* Li2SeI6 [C2/m]: r2SCAN+rVV10 net spin moment 0.00 μ_B/atom
* PbTaS2 [P63/mmc]: vdW-DF-cx net spin moment 0.00 μ_B/atom
* bismuth triselenide [No. 167]: r²SCAN net spin moment 0.00 μ_B/atom
* caesium tetrachlorogallate [No. 88]: r2SCAN+rVV10 net spin moment 0.00 μ_B/atom
* Sr2Ge2TeO9 [I222]: r²SCAN net spin moment 0.00 μ_B/atom
* SrSb2O2S2 [C2/m]: r2SCAN+rVV10 net spin moment 0.00 μ_B/atom
* cadmium(II) iodide [No. 137]: r2SCAN+rVV10 net spin moment 0.00 μ_B/atom
* LiN [Immm]: r²SCAN net spin moment 0.00 μ_B/atom
* CaMgBiSb [No. 129]: r2SCAN+rVV10 net spin moment 0.00 μ_B/atom
* BaSmCuS3 [Cmcm]: HSE (remark: 4f moments left out) net spin moment 0.00 μ_B/atom
* Na4AuTl [Fmmm]: r²SCAN net spin moment 0.00 μ_B/atom
* Ba(N3)Cl [No. 119]: r²SCAN net spin moment 0.00 μ_B/atom
* ScMgPtIn [F-43m]: GGA-PBEsol net spin moment 0.00 μ_B/atom
* Mg2SiC2 [I-42d]: r²SCAN net spin moment 0.00 μ_B/atom
* Na2SnSe3 [No. 36]: r2SCAN+rVV10 net spin moment 0.00 μ_B/atom
* CrB-type HfAl: r²SCAN net spin moment 0.00 μ_B/atom
* LaO(IO3) [No. 14]: r2SCAN+rVV10 net spin moment 0.00 μ_B/atom
* GeOs2AsS2 [No. 8]: r²SCAN net spin moment 0.00 μ_B/atom
* Na5SnTe [No. 123]: r²SCAN net spin moment 0.00 μ_B/atom
* thorium monochloride [No. 166]: r²SCAN net spin moment 0.00 μ_B/atom
* MnP-type ruthenium monoarsenide: r2SCAN+rVV10 net spin moment 0.00 μ_B/atom
* GaMoO4 [No. 12]: r2SCAN+D4 net spin moment 0.00 μ_B/atom
* CaAg2 [No. 139]: r²SCAN net spin moment 0.00 μ_B/atom
* Y3Au3Sb4 [No. 220]: r²SCAN net spin moment 0.00 μ_B/atom